Task: estimate the r2SCAN result for the point defect Sr_Ba in Ba4O3 [P-43m] (1 out of 16).
Answer: substitutional energy -0.07 eV

Task: estimate the HSE06 result for RbAgGaF6 [C2] (remark: doubtful: it includes the strain energy of another functional's geometry).
Answer: E_f -2.22 eV per atom

Q: What does LDA (VWN) give for B2 CoAl [Pm-3m]?
A: The N(E) within ~0.4 eV of EF is 0.482 states/eV per atom.

Task: estimate the EV93 result for the ZnHfN2 (1 1 0) surface [I-42d] (8.3 Å thin film).
Answer: E_vac − E_CBM 2.41 eV

Task: estimate the r2SCAN result for a neutral N vacancy (site 1 of 3) in Ga2Al4N3P3 [P3m1] (48-atom cell).
Answer: mean radial displacement of the defect's first coordination shell (positive outward) -0.018 Å and displacement d_max of the most displaced host atom 0.411 Å

Task: estimate the r2SCAN result for Ag3Ga2AlSeS5 [P1].
Answer: effective mass of electrons 0.19 m_0

Q: What does r2SCAN give for BaAl4O7 [P63/m]?
A: The compression modulus is 167 GPa.

Task: estimate the PBEsol result for Ba2Pt6GaAs [R-3m].
Answer: compression modulus 117 GPa

Q: What does PBEsol give for the point defect Zr_Ta in ScTa2Al4 [I4/mmm] (1 out of 8)?
A: The N(E) within ~0.4 eV of EF is 0.518 states/eV per atom.

Task: estimate the r2SCAN+rVV10+SOC result for the W2IrPt (1 1 0) surface [P4/mmm] (3.9 Å thin film) (remark: doubtful).
Answer: N(E) within ~0.2 eV of EF 0.688 states/eV per atom

Task: estimate the v2-sregTM result for the HfPdCuSi2 (1 0 0) surface [I-4m2] (7.5 Å thin film).
Answer: N(E) within ~0.2 eV of EF 0.395 states/eV per atom

Q: What does HSE06 give for the neutral point defect Cu_Zn (4-fold site) in Ca2Cu4Zn3Al [P-4m2] (30-atom host supercell, chemical potentials taken from the elemental phases) (remark: doubtful: it includes the strain energy of another functional's geometry)?
A: The defect formation energy is 0.28 eV.

Q: What does r2SCAN+D3(BJ) give for Sn3S2SeTe3 [R3]?
A: The mean atomic volume is 28.2 Å³ per atom.

Task: estimate the HSE06 result for the neutral point defect V_Mo (site 1 of 2) in WMo2AlN4 [P3m1] (32 atoms/cell).
Answer: N(E) within ~0.4 eV of EF 0.276 states/eV per atom

Q: What does r2SCAN give for a (110) thin film of MoP (ca. 8 Å thick)?
A: The WF is 4.41 eV.

Task: estimate the HSE06 result for the point defect Zn_Sn in Pd6AlSn2 [P-62m] (with 16.7% zinc).
Answer: N(E) within ~0.4 eV of EF 0.306 states/eV per atom